First-principles data

Calculations on Zn2Li2SiTe5 (space group C2) with DFT-r2SCAN yield a magnetization M of 0.00 Bohr magnetons per atom.
With DFT-r2SCAN, we obtain for Pd3Ba4Si2P3 (space group R3) a magnetization M of 0.00 Bohr magnetons per atom.
Calculations on Zr2PtZn (space group Fm-3m) with DFT-r2SCAN yield a magnetization M of 0.00 Bohr magnetons per atom.
With DFT-PBE, we obtain for Sr3Tl2Ge (space group Cmcm) a magnetization M of 0.00 Bohr magnetons per atom.
Calculations on Zr3Te (space group I-4) with DFT-PBEsol yield a magnetization M of 0.00 Bohr magnetons per atom.
Calculations on Ti2CP (space group P6_3/mmc) with DFT-PBEsol yield a magnetization M of 0.00 Bohr magnetons per atom.
With r2SCAN+rVV10, we obtain for Bi3YO2S4 (space group P4mm) a magnetization M of 0.00 Bohr magnetons per atom.
Calculations on Mg3Zn5B (space group P-62m) with DFT-PBEsol yield a magnetization M of 0.00 Bohr magnetons per atom.
Calculations on InZn2NaTe4 (space group Pmn2_1) with DFT-r2SCAN yield a magnetization M of 0.00 Bohr magnetons per atom.
Calculations on AuKTe (space group Pmma) with r2SCAN+rVV10 yield a magnetization M of 0.00 Bohr magnetons per atom.
Calculations on InNaK2Sb2 (space group Cmce) with r2SCAN+rVV10 yield a magnetization M of 0.00 Bohr magnetons per atom.
With DFT-r2SCAN, we obtain for Pb2MgCaBa2 (space group P-4m2) a magnetization M of 0.00 Bohr magnetons per atom.
With PBE+D3, we obtain for Cd3SCl4 (space group P3m1) a magnetization M of 0.00 Bohr magnetons per atom.
With DFT-r2SCAN, we obtain for AlInZnZr (space group P4/mmm) a magnetization M of 0.00 Bohr magnetons per atom.
With vdW-DF-cx, we obtain for SrCaCu2O4 (space group P4/mmm) a magnetization M of 0.00 Bohr magnetons per atom.
With DFT-r2SCAN, we obtain for NbDyPb2O6 (space group R3) (remark: 4f moments left out) a magnetization M of 0.00 Bohr magnetons per atom.
With r2SCAN+D4, we obtain for AlHg3OF7 (space group Cm) a magnetization M of 0.00 Bohr magnetons per atom.
With r2SCAN+rVV10, we obtain for Ra3SiO (space group Pnma) a magnetization M of 0.00 Bohr magnetons per atom.
With r2SCAN+rVV10, we obtain for Cu2CsS2 (space group Imm2) a magnetization M of 0.00 Bohr magnetons per atom.
With r2SCAN+U, we obtain for Cr5In3O12 (space group I2_13) a magnetization M of 0.75 Bohr magnetons per atom.
With r2SCAN+rVV10, we obtain for Sn2Hg3Rb2F12 (space group C2/m) a magnetization M of 0.00 Bohr magnetons per atom.
With rev-vdW-DF2, we obtain for Pb2TlS2F (space group I4/mmm) a magnetization M of 0.00 Bohr magnetons per atom.
Calculations on InTlSe2 (space group R-3m) with DFT-r2SCAN yield a magnetization M of 0.00 Bohr magnetons per atom.
With r2SCAN+rVV10, we obtain for ilmenite-type LiTaO3 (space group R-3) a magnetization M of 0.00 Bohr magnetons per atom.